DFT results

At the GGA-PBEsol level, Pd substituting for Mg in wurtzite MgTe (No. 186) (1 out of 36) shows a M$_{tot}$ per cell of 2 Bohr magnetons and a largest local magnetic moment (spin contribution) of 0.668 Bohr magnetons.

According to HSE06, neutral Ag on the Sb site in trigonal Ba$_3$AgSb$_2$O$_9$ (No. 164) (relative to the pure elements, supercell of 45 atoms) (remark: doubtful: it includes the strain energy of another functional's geometry) has a defect formation enthalpy ΔH$_f$ of 5.97 eV.

According to GGA-PBEsol, N substituting for S in tetragonal PtS ((001)-oriented, in-plane biaxial strain of +1.5%, 1 of 16 sites doped) has a substitutional energy of 3.16 eV.

According to mTASK, W substituting for Zn in orthorhombic ZnGeN$_2$ (1 out of 8) has a calculated largest E$_g$ near the Fermi energy of 2.226 eV and a calculated HOMO-LUMO energy gap ΔE$_{HL}$ of 0.000 eV. As measured, undoped ZnGeN2 (Pna21) has a band gap of 3.3 eV (approximate value).

According to LDA+U, hexagonal FrCsMn$_2$Br$_6$ (No. 187) (remark: not the ground state) has a Hill-averaged shear modulus G$_H$ of 8.18 GPa, a VRH Young's modulus of 21.67 GPa, a Γ-point frequency of the computational cell's topmost phonon branch of 238.4 cm^-1, a largest local magnetic moment (spin contribution) of 4.577 Bohr magnetons, a Hill-averaged Poisson ratio of 0.326 and a v$_L$ (polycrystal) of 2.466 km/s.

At the LDA level, trigonal Hf$_3$NbC$_2$Si$_2$ (No. 156) shows a N(E) within ~0.4 eV of E$_F$ of 0.411 states/eV per atom.

According to rev-vdW-DF2, Pd substituting for Ag in SrAu2Ag2 (I4/mmm) (1 in 10) has a N(E) within ~0.4 eV of E$_F$ of 0.323 states/eV per atom.

According to r2SCAN+SOC, the (11-20) surface of InGa4PSb4 (R3m) (4.3 Å film) has a calculated min. direct gap of 1.662 eV.